{"compound": "Bi₃Th₄PaO₁₅", "space_group": "R3m", "method": "DFT (r2SCAN)", "B_0 [GPa]": 131}